First-principles data

Ca2NiPd [Fm-3m], on the lattice of Ca2PtPd; r2SCAN; lowest optical phonon frequency at Γ (imaginary shown as negative) 77.88 cm-1
Ba2MgS2Br2 [I4/mmm]; PBEsol; lowest optical phonon frequency at Γ (imaginary shown as negative) 47.63 cm-1; direction-averaged optical dielectric constant 4.452; zero-frequency electronic refractive index (directional average) 2.110; birefringence (ne − no) -0.023
MgCd2Zn2O5 (magnesium cadmium zinc oxide) [Imm2]; r2SCAN; lowest optical phonon frequency at Γ (imaginary shown as negative) 48.36 cm-1
wolframite-type nickel molybdate [P2/c], -3% equibiaxial strain in (001), other strain components zero; MACE-MPA-0+D3(BJ) (machine-learned potential) (remark: not the ground state); lowest optical phonon frequency at Γ (imaginary shown as negative) 112.4 cm-1
La2AsSe [R-3m]; PET-OMAD-S (machine-learned potential); lowest optical phonon frequency at Γ (imaginary shown as negative) 86.66 cm-1
H5NBr2 [Imm2]; r2SCAN+D3(BJ); lowest optical phonon frequency at Γ (imaginary shown as negative) 62.74 cm-1
In5N2As2Sb [R3m]; PET-OMAD-S (machine-learned potential); lowest optical phonon frequency at Γ (imaginary shown as negative) 24.04 cm-1
HfZr3Cu2 intermetallic [P4mm]; PET-OMat-S (machine-learned potential); lowest optical phonon frequency at Γ (imaginary shown as negative) 66.97 cm-1
CdMn2SnO6 (cadmium manganese tin oxide) [R3]; PET-OMat-S (machine-learned potential); lowest optical phonon frequency at Γ (imaginary shown as negative) 111.3 cm-1
SrNi intermetallic [P6_3/mmc], using the BaNi cell parameters; HSE06; lowest optical phonon frequency at Γ (imaginary shown as negative) 11.29 cm-1
Zn3Se2Te [Pmm2]; Stillinger-Weber (force field); lowest optical phonon frequency at Γ (imaginary shown as negative) 53.96 cm-1
tetragonal barium peroxide [I4/mmm], +3% shear deformation between [001] and [110]; PBEsol; lowest optical phonon frequency at Γ (imaginary shown as negative) 162.9 cm-1; direction-averaged optical dielectric constant 3.677; zero-frequency electronic refractive index (directional average) 1.917; vs expt.: unstrained BaO2 (I4/mmm): refractive index = 1.85 (at 589 nm, greatest principal value)
PtPdSe4 [C2/m], +1.5% biaxial strain in the (100) plane, other dimensions held; rVV10; lowest optical phonon frequency at Γ (imaginary shown as negative) 81.43 cm-1
NaCl-type cadmium selenide, +1% isotropic strain within the (001) plane; optB86b-vdW; lowest optical phonon frequency at Γ (imaginary shown as negative) 81.48 cm-1
Ga2AsSb [P-4m2], +2.25% isotropic strain within the (001) plane; r2SCAN; lowest optical phonon frequency at Γ (imaginary shown as negative) 61.59 cm-1; κl,avg (300 K) 19.32 W m⁻¹ K⁻¹; phonon thermal conductivity perpendicular to the c-axis at room temperature 20.84 W m⁻¹ K⁻¹; c-axis lattice thermal conductivity at room temperature 16.26 W m⁻¹ K⁻¹; average κL at room temperature (isotopically pure) 19.70 W m⁻¹ K⁻¹
YCu2GeSi [I4mm]; HSE06; lowest optical phonon frequency at Γ (imaginary shown as negative) 101.7 cm-1
VSTe [P-6m2]; r2SCAN+D3(BJ); lowest optical phonon frequency at Γ (imaginary shown as negative) 31.06 cm-1
Fr2AsIBr4 [I4mm]; PBEsol; lowest optical phonon frequency at Γ (imaginary shown as negative) 26.60 cm-1; direction-averaged optical dielectric constant 3.781; zero-frequency electronic refractive index (directional average) 1.944; birefringence (ne − no) -0.135
Cu2CdGeSeTe3 [Cm], -0.75% isotropic strain within the (001) plane; PBEsol; lowest optical phonon frequency at Γ (imaginary shown as negative) 41.52 cm-1
SnSiO4 [P2/c]; r2SCAN; lowest optical phonon frequency at Γ (imaginary shown as negative) 160.1 cm-1; κl,avg (300 K) 20.94 W m⁻¹ K⁻¹; average κL at room temperature (isotopically pure) 21.65 W m⁻¹ K⁻¹
Si5C [P3m1]; LDA; lowest optical phonon frequency at Γ (imaginary shown as negative) 101.9 cm-1
WFe3Si2 (tungsten iron silicide) [P4/mmm], uniaxial strain ∥ [100]: +0.75%; r2SCAN; lowest optical phonon frequency at Γ (imaginary shown as negative) 129.8 cm-1
LaAgAs (lanthanum silver arsenide) [P6_3/mmc]; optB88-vdW; lowest optical phonon frequency at Γ (imaginary shown as negative) 39.70 cm-1
Bi2AsS [R-3m]; r2SCAN; lowest optical phonon frequency at Γ (imaginary shown as negative) -36.80 cm-1